DFT results

DFT (PBEsol) run on Ta2Ag (space group P-1) (remark: doubtful: it relaxed to a cell whose proportions differ from the given one's by over 8%) finished: average DOS within approximately ±0.4 eV of the Fermi level = 0.805 states/eV per atom
DFT (LDA) run on Li₄SrBi₂ (space group C2/m) finished: mean atomic volume = 23.0 A^3/atom
MACE-MPA-0 (machine-learned potential) run on Ta₂RuFe₃ (space group P6₃/mmc) (remark: without LO-TO splitting) finished: top zone-centre optical mode = 255 cm-1
DFT (r2SCAN) run on Co₂NiAg (space group P4/mmm), Zn replacing Ni, 1 out of 8 finished: ΔE_sub = -0.38 eV
DFT (r2SCAN) run on Fe₂Pt₂Ni₅ (space group C2/m) finished: mean atomic volume = 12.1 A^3/atom
hybrid DFT (HSE06) run on Ti₃IrRh₂ (space group P4/mmm) (remark: doubtful: it includes the strain energy of another functional's geometry) finished: heat of formation = -0.95 eV/atom
r2SCAN+SOC run on Mo₄Pt₃Ag (space group Cmm2) finished: average DOS within approximately ±0.4 eV of the Fermi level = 0.640 states/eV per atom
HSE06+D3 run on Sn2GeS2Se4 (space group C2/m), sheet, 2 layers finished: avg. NN distance rNN = 2.564 Å, thickness excluding van der Waals radii = 9.332 Å, average layer-to-layer distance = 6.254 Å
revTPSS run on CV₂ (space group P-3m1) (remark: doubtful: the average over energy may be far from the value at the Fermi level itself, and can even change the other way) finished: average DOS within approximately ±0.4 eV of the Fermi level = 0.579 states/eV per atom
DFT (r2SCAN) run on In2AlPSb2 (space group Cm), Ga substituting for Al (next to 2 P and 2 Sb), 1 in 6 finished: calculated widest band gap in the vicinity of the Fermi level = 0.409 eV, calculated gap between the highest occupied and lowest unoccupied levels = 0.409 eV
optPBE-vdW run on PtCuZn₃ (space group C2/c) finished: average DOS within approximately ±0.2 eV of the Fermi level = 0.302 states/eV per atom
r2SCAN+rVV10 run on full-Heusler FeCo₂Ga, Sn replacing Fe, 1 out of 8 finished: ΔE_sub = 1.62 eV
DFT (r2SCAN) run on β′-molybdenum(VI) oxide (space group P2₁/c), Zn replacing Mo (site 2 of 2), 1 out of 8 finished: length of lattice vector a = 7.271 Å, unit cell dimension b = 7.536 Å, unit-cell parameter c = 10.82 Å, average distance from the dopant site to its 6 nearest neighbors = 2.035 Å, ΔV_atom/V_atom = 2.053 %
rev-vdW-DF2 run on Sc₂Zn₃Al (space group P6₃/mmc), (10-10) face, 4.5 Å slab finished: average DOS within approximately ±0.2 eV of the Fermi level = 1.186 states/eV per atom
DFT (PBEsol) run on HfNb₂V₃N₆ (space group P3m1) finished: average DOS within approximately ±0.4 eV of the Fermi level = 0.381 states/eV per atom
DFT (PBEsol) run on Au₅Sn (space group R32), Fe replacing Au (next to 9 Au and 3 Sn), 1 out of 20 finished: ΔE_sub = 0.89 eV